Simulation summary

When SmRuGe [P4/nmm, #129] is calculated with HSE06 hybrid DFT, the magnetic moment per atom is 2.00 μB/atom.
We ran rev-vdW-DF2 on FeRuIr₄ [P2/m, #10] and found that its magnetic moment per atom is 0.28 μB/atom.